Computed values

DFT (r2SCAN) gives zircon-type TmVO4 an elastic shear modulus of 59 GPa and a modulus of elasticity of 156 GPa.
DFT (r2SCAN) predicts that Cs1 S8 Sn4 [R-3m] has an elastic shear modulus of 10 GPa and a modulus of elasticity of 26 GPa.
r2SCAN+rVV10 predicts that B4 V1 Y1 [Pbam] has an elastic shear modulus of 207 GPa and a modulus of elasticity of 471 GPa.
DFT (PBEsol) gives Be1 Ga2 S4 [I-42m] an elastic shear modulus of 38 GPa and a modulus of elasticity of 93 GPa.
DFT (r2SCAN) predicts that HfSbH [P-6m2] has an elastic shear modulus of 84 GPa and a modulus of elasticity of 203 GPa.
r2SCAN+rVV10 predicts that Ti7NbN8 [Fm-3m] has an elastic shear modulus of 200 GPa and a modulus of elasticity of 493 GPa.
DFT (r2SCAN) predicts that Hf24 Sb1 Si15 [Imm2] has an elastic shear modulus of 104 GPa and a modulus of elasticity of 253 GPa.
DFT (r2SCAN) gives Zn2Ge2SbP3 [C2] an elastic shear modulus of 47 GPa and a modulus of elasticity of 117 GPa.
r2SCAN+rVV10 gives MgGa2SiN4 [Pmn21] an elastic shear modulus of 112 GPa and a modulus of elasticity of 282 GPa.
DFT (r2SCAN) gives Te4 Ti3 [C2/m] an elastic shear modulus of 34 GPa and a modulus of elasticity of 84 GPa.
r2SCAN+rVV10 predicts that Ni1 Sc1 Si1 [Pnma] has an elastic shear modulus of 80 GPa and a modulus of elasticity of 203 GPa.
DFT (r2SCAN) predicts that ilmenite-type MgSiO3 has an elastic shear modulus of 134 GPa and a modulus of elasticity of 333 GPa. In experiments on it, the shear modulus is 132 GPa (ilmenite, 298 K, Voigt-Reuss-Hill average). In experiments on MgSiO3 (phase not stated), the Young's modulus is 90 GPa (ceramic).
DFT (r2SCAN) predicts that Al8 Fe4 Th1 [I4/mmm] has an elastic shear modulus of 86 GPa and a modulus of elasticity of 208 GPa.
DFT (r2SCAN) gives Ag7 F48 K24 Rh1 [P-1] an elastic shear modulus of 15 GPa and a modulus of elasticity of 40 GPa.
DFT (r2SCAN) predicts that Ge4 Ni3 Sc2 [Cmce] has an elastic shear modulus of 64 GPa and a modulus of elasticity of 165 GPa.
r2SCAN+rVV10 gives As1 Ga1 In1 P1 [Pmm2] an elastic shear modulus of 39 GPa and a modulus of elasticity of 100 GPa.
DFT (r2SCAN) predicts that Rb3W2N5 [I41] has an elastic shear modulus of 16 GPa and a modulus of elasticity of 42 GPa.
DFT (r2SCAN) predicts that N6 Sc1 Y5 [C2/m] has an elastic shear modulus of 131 GPa and a modulus of elasticity of 315 GPa.
r2SCAN+rVV10 gives Te4 Y3 [C2/m] an elastic shear modulus of 28 GPa and a modulus of elasticity of 69 GPa.
r2SCAN+rVV10 gives Ga1 S3 Se2 Y6 [C2/m] an elastic shear modulus of 54 GPa and a modulus of elasticity of 134 GPa.
DFT (r2SCAN) gives Ag3 P7 Sn1 [P21/m] an elastic shear modulus of 38 GPa and a modulus of elasticity of 96 GPa.
r2SCAN+rVV10 gives Na2Sn3I8 [C2/m] an elastic shear modulus of 6 GPa and a modulus of elasticity of 16 GPa.
r2SCAN+rVV10 predicts that Ca1 Ni2 Zn3 [P6/mmm] has an elastic shear modulus of 42 GPa and a modulus of elasticity of 110 GPa.
DFT (r2SCAN) gives A15 Zr3Sn [Pm-3n] an elastic shear modulus of 48 GPa and a modulus of elasticity of 126 GPa.
DFT (r2SCAN) gives Sr7CaMn4Ge8O4S24 [Cm] an elastic shear modulus of 20 GPa and a modulus of elasticity of 53 GPa.
DFT (r2SCAN) gives Cu1 In1 Mg2 Se4 [Pmn21] an elastic shear modulus of 19 GPa and a modulus of elasticity of 52 GPa.
r2SCAN+rVV10 gives Cd1 Hg2 S4 Zn1 [I-4] an elastic shear modulus of 18 GPa and a modulus of elasticity of 50 GPa.
DFT (r2SCAN) gives Ca1 Cu4 P3 [P4/mmm] an elastic shear modulus of 54 GPa and a modulus of elasticity of 140 GPa.
DFT (r2SCAN) gives Cu1 Ge2 Hf2 [C2/m] an elastic shear modulus of 79 GPa and a modulus of elasticity of 201 GPa.
DFT (r2SCAN) predicts that Ag6 Li3 Mg1 [P4mm] has an elastic shear modulus of 15 GPa and a modulus of elasticity of 42 GPa.
DFT (r2SCAN) predicts that La4Au2O [Cmce] has an elastic shear modulus of 20 GPa and a modulus of elasticity of 55 GPa.
r2SCAN+rVV10 predicts that Er1 F5 Sr1 [P21/c] has an elastic shear modulus of 38 GPa and a modulus of elasticity of 99 GPa.